Simulation summary

Formula	Space group	System	Method	Remark	Result
Sc3Co6CdIn2	No. 12	-	r2SCAN	-	lowest Γ-point phonon frequency excluding acoustic modes (imaginary reported as negative) 83.81 cm-1
YNi2Zn3	No. 191	-	SevenNet-l3i5 (machine-learned potential)	-	lowest Γ-point phonon frequency excluding acoustic modes (imaginary reported as negative) 66.12 cm-1
Pt3Zn2Sb	No. 164	-	PBEsol	-	lowest Γ-point phonon frequency excluding acoustic modes (imaginary reported as negative) 61.15 cm-1
ordered Mn2Ga0.5Al0.5	No. 65	(001) plane strained biaxially by -1.2%	PET-OMat-S (machine-learned potential)	-	lowest Γ-point phonon frequency excluding acoustic modes (imaginary reported as negative) 210.4 cm-1
V2PdN	No. 166	-	PET-OMat-S (machine-learned potential)	-	lowest Γ-point phonon frequency excluding acoustic modes (imaginary reported as negative) 74.59 cm-1
YWN3	No. 161	5 GPa	r2SCAN	-	lowest Γ-point phonon frequency excluding acoustic modes (imaginary reported as negative) 120.8 cm-1; average high-frequency dielectric constant 11.27; zero-frequency electronic refractive index (directional average) 3.357
SrMgS2O8	No. 148	(0001) plane strained biaxially by -1.5%	r2SCAN	-	lowest Γ-point phonon frequency excluding acoustic modes (imaginary reported as negative) 101.9 cm-1
BaSnZnSb2	Cmc21	at 3 GPa	PET-OMAD-S (machine-learned potential)	-	lowest Γ-point phonon frequency excluding acoustic modes (imaginary reported as negative) 43.57 cm-1
Ni2C	I4/mcm	at 8 GPa	PBEsol	-	lowest Γ-point phonon frequency excluding acoustic modes (imaginary reported as negative) -114.2 cm-1
Sc2Rh2Zn	No. 71	-	MACE-MPA-0 (machine-learned potential)	-	lowest Γ-point phonon frequency excluding acoustic modes (imaginary reported as negative) 88.71 cm-1
Ba3FeBi2O9	No. 164	+6.75% shear deformation between [11-20] and [1-100]	r2SCAN	-	lowest Γ-point phonon frequency excluding acoustic modes (imaginary reported as negative) 62.21 cm-1
CaSnO3	No. 148	-1% uniaxial strain parallel to [11-20]	rigid-ion Morse (force field)	-	lowest Γ-point phonon frequency excluding acoustic modes (imaginary reported as negative) 175.8 cm-1
Co2Ni3Ag	No. 123	(001) plane strained biaxially by -1.5%	SevenNet-0 (machine-learned potential)	-	lowest Γ-point phonon frequency excluding acoustic modes (imaginary reported as negative) 62.47 cm-1
Cu2HgGeS2Te2	No. 5	(010) plane strained biaxially by -1%	r2SCAN	-	lowest Γ-point phonon frequency excluding acoustic modes (imaginary reported as negative) 37.88 cm-1
Pd2AgGa2	P-3m1	-	PET-OMat-S (machine-learned potential)	-	lowest Γ-point phonon frequency excluding acoustic modes (imaginary reported as negative) 83.59 cm-1
In2AlN3	No. 186	-	r2SCAN	-	lowest Γ-point phonon frequency excluding acoustic modes (imaginary reported as negative) 53.83 cm-1; directionally averaged lattice thermal conductivity κL at 300 K 54.56 W/(m·K); phonon thermal conductivity κph in the plane normal to c at 300 K 62.37 W/(m·K); c-axis lattice thermal conductivity at 300 K 38.96 W/(m·K); mean κ_lat of the monoisotopic crystal at T = 300 K 54.97 W/(m·K)
SrPt2Zn3	P6/mmm	+1.12% shear strain between [11-20] and [1-100]	r2SCAN	-	lowest Γ-point phonon frequency excluding acoustic modes (imaginary reported as negative) 81.44 cm-1
K4InI3Br2	No. 12	+1% uniaxial strain parallel to [010]	r2SCAN	-	lowest Γ-point phonon frequency excluding acoustic modes (imaginary reported as negative) 12.82 cm-1; average high-frequency dielectric constant 3.195; zero-frequency electronic refractive index (directional average) 1.788
VRh	No. 65	+1.6% axial strain along [001] at fixed cross-section	r2SCAN	-	lowest Γ-point phonon frequency excluding acoustic modes (imaginary reported as negative) 139.4 cm-1
Li2CdI4	No. 12	-	PBEsol	-	lowest Γ-point phonon frequency excluding acoustic modes (imaginary reported as negative) 35.08 cm-1; average high-frequency dielectric constant 4.466; zero-frequency electronic refractive index (directional average) 2.113
AlBNAs	No. 25	keeping the AlBNP lattice	PET-MAD-S 1.6 (machine-learned potential)	doubtful: it relaxed to a cell whose proportions differ from the given one's by over 8%	lowest Γ-point phonon frequency excluding acoustic modes (imaginary reported as negative) 210.2 cm-1
Ir2CdAl	No. 123	-	r2SCAN	-	lowest Γ-point phonon frequency excluding acoustic modes (imaginary reported as negative) 99.20 cm-1
Ti3Pt	No. 223	(111) plane strained biaxially by -2%	PBEsol	-	lowest Γ-point phonon frequency excluding acoustic modes (imaginary reported as negative) 116.3 cm-1
Pb3Ge5	No. 38	-	r2SCAN	-	lowest Γ-point phonon frequency excluding acoustic modes (imaginary reported as negative) 24.70 cm-1
WSSe	No. 12	-	optPBE-vdW	-	lowest Γ-point phonon frequency excluding acoustic modes (imaginary reported as negative) -192.8 cm-1
MgIr3	No. 44	12 GPa	optPBE-vdW	-	lowest Γ-point phonon frequency excluding acoustic modes (imaginary reported as negative) 116.5 cm-1
W3NbC4	No. 187	-	PET-OMat-S (machine-learned potential)	-	lowest Γ-point phonon frequency excluding acoustic modes (imaginary reported as negative) 102.8 cm-1
ordered Sn0.4Si0.6	No. 166	-	r2SCAN	-	lowest Γ-point phonon frequency excluding acoustic modes (imaginary reported as negative) 44.11 cm-1; directionally averaged lattice thermal conductivity κL at 300 K 35.98 W/(m·K); phonon thermal conductivity κph in the plane normal to c at 300 K 40.79 W/(m·K); c-axis lattice thermal conductivity at 300 K 26.34 W/(m·K); mean κ_lat of the monoisotopic crystal at T = 300 K 40.87 W/(m·K)
In5NP2As2	R3m	-2.4% biaxial strain in the (0001) plane, other dimensions held	MACE-MPA-0 (machine-learned potential)	-	lowest Γ-point phonon frequency excluding acoustic modes (imaginary reported as negative) 31.05 cm-1
MgCd2S2Te	No. 156	1.5 GPa	r2SCAN	-	lowest Γ-point phonon frequency excluding acoustic modes (imaginary reported as negative) 30.28 cm-1
C11b Cr2Al	No. 139	+2% uniaxial strain parallel to [100]	r2SCAN	-	lowest Γ-point phonon frequency excluding acoustic modes (imaginary reported as negative) 228.7 cm-1
TaCo3	No. 59	-	MACE-MPA-0 (machine-learned potential)	-	lowest Γ-point phonon frequency excluding acoustic modes (imaginary reported as negative) 72.85 cm-1